Computed values

CuLa3O6, film, in (110) orientation,, thickness: approx. 10 Å, indexing: ordered cell, substitution: Se for outermost O by OFR2 => electron affinity 5.1 eV
Ba2CdSb2 (Cmc21, #36), (100) face, 4.9 Å thick layer by LDA => electron affinity 1.8 eV
BiFS (Pnma, #62), 2D slab, 3 monolayers by r²SCAN+D3(BJ) => electron affinity 4.1 eV
ordered Cd0.5Hg0.5Te (P3m1, #156), (11-20) face, 9.2 Å thick layer by HSE03 => electron affinity 3.9 eV
ordered Mg0.5Cd0.5Te (Pmn21, #31), (110) face, 11.9 Å thick layer by HISS => electron affinity 3.4 eV
Bi2O6U (P-3m1, #164), (11-20) face, 5.8 Å thick layer by HSE06 => electron affinity 3.3 eV
Ag2Cu2O6Te, film, in (010) orientation,, thickness: approx. 9 Å, indexing: ordered cell, substitution: Co for outermost Cu by r2SCAN => electron affinity 4.2 eV
Ge2Sc2Te5 (Cm, #8), (010) face, 11.7 Å thick layer by HSE06 => electron affinity 3.6 eV
HgS2TeZn2 (Imm2, #44), (100) face, 8.0 Å thick layer by HSE06 => electron affinity 3.6 eV
K2Pd3Te4 (Fmmm, #69), (001) face, 6.7 Å thick layer by HSEsol => electron affinity 2.7 eV
GeI6Mn2 (P-31m, #162), 2D slab, 2 monolayers by r2SCAN (remark: not the ground state) => electron affinity 3.5 eV
ordered Cd0.2Hg0.8S0.2Te0.8 (Imm2, #44), (100) face, 6.8 Å thick layer by HSE06 => electron affinity 3.9 eV
GeSSe (P21/c), sheet, 1 layer by r²SCAN+rVV10 => electron affinity 3.7 eV
InAlSe3, neutral Se vacancy (next to 3 Al) in a sheet, 45-atom cell by MS1 (remark: doubtful) => electron affinity 5.6 eV
Ca2CdSb2 (Pnma), (010) surface, 9.2 Å film by HSE06 => electron affinity 3.2 eV
MgCdO2 (Pmmn), (001) surface, 12.8 Å film by HISS => electron affinity 3.5 eV